When nitrogen at an interstitial site next to hydrogen at an interstitial site in m-HfO2 (total magnetic moment 1 μB for q = -1 and 0 μB for q = -2, metastable configuration at q = -2) is calculated with HSE (remark: one charge is never the lowest (negative U); the same atoms are lower as another defect; the host also self-traps holes; such energies were too low in their lab check), the classical (Franck-Condon) emission energy for radiative hole capture at charge -2 is 1.29 eV and the vertical photoionisation energy for hole release from charge state -1 is 4.58 eV.

When a C atom (bonded to 3 H and C, and to Al of the surface) of intact adsorbed GaEt3 on pristine α-Al2O3(0001) (0.73 nm⁻² coverage) is calculated with r2SCAN ΔSCF on r2SCAN+rVV10 geometries (remark: its lab check passed, but had no case like this; at best metastable, as a reacted form is lower), the C 1s BE (vs. E_vac of the adsorbate-free surface, one-point calibration to experiment) is 290.78 eV.

We ran ωB97M-V/SMD//B3LYP-D4 with no outer waters and a literature proton hydration energy on the aqueous equilibrium [Ru(C2H3O2)(H2O)5]²⁺ ⇌ [Ru(C2H3O2)(OH)(H2O)4]⁺ + H⁺ (ligand, in any protonation state: acetate) (remark: this method missed its lab check; the method's mean absolute error on like measurements is 4.1 log units; a structure keeps a stray imaginary mode) and found that its −log K_a at 25 °C is -3.9 and its standard-state reaction Gibbs free energy (25 °C) is -22.5 kJ/mol.

When gaseous BCl3(py) (name: trichloro(pyridine)boron) is calculated with PBE0-D3(BJ)//ωB97X-D3(BJ) (remark: not checked against measurements), the first vertical ionization energy is 9.62 eV, the adiabatic IE is 9.24 eV, the vertical electron affinity (VEA) is 1.00 eV, the adiabatic electron affinity is 1.42 eV and the vertical electron detachment energy of the anion is 1.67 eV.

We ran LDA on Ba-alloyed SrTiO3 perovskite with 4 Ba on the Sr sublattice per 8 formula units (one quasi-random cell, (110) film at +2% biaxial strain, space group Cc, pseudocubic axes a ≤ b) (remark: not checked against measurements; for one orientation of the dopants) and found that its lattice constant a is 3.918 Å, its b-axis length is 3.918 Å, its cell parameter along the c axis is 3.979 Å, its V/Z is 61.05 Å3, its mean metal–anion–metal bridging angle between octahedra is 173.0 degrees and its maximum deviation of the cell angles from 90° is 1.8 degrees.

We ran r²SCAN on an O atom (bonded to 1 In and 3 Zn; 2.84 Å from the defect) at interstitial H (charge -1; as a hydroxyl; nearest metals In at 2.6 Å, In at 2.6 Å, Zn at 2.7 Å, Zn at 2.8 Å and Zn at 3.0 Å) in a-In–Ga–Zn–O with cation ratio In:Ga:Zn = 2:1:2 (remark: such values missed their lab check; a learned potential made the glass; it may ionize in a larger cell; metals trap two of the electrons, and in HSE06 such forms are almost never as stable as charge +1; includes a lasting rearrangement of the glass) and found that its nuclear quadrupole coupling constant C_Q of ¹⁷O is -3.06 MHz and its asymmetry parameter η of the electric field gradient tensor is 0.20.

When the 2-cation-layer free-standing (0001) slab of hexagonal wurtzite AlN (P63mc) (2×2 cell, with 3 × (OH⁻ added on the positive face and H⁺ added on the negative face) per 33 Å² cell, faces named by its polarization as cut) is calculated with LDA on r2SCAN+rVV10 geometries (remark: not checked against measurements; the film left that phase as it relaxed, and what it became depends on the search; the phase may yet survive in DFT; sensitive to the arrangement of H), the vacuum level (VL) offset of the +P face with respect to the −P face is 0.61 eV.

When CCHOH(ads) on Ru(0001) is calculated with rev-vdW-DF2 (remark: this method missed its lab check), the formation energy referenced to gas-phase CH4, H2O and H2 is 1.85 eV.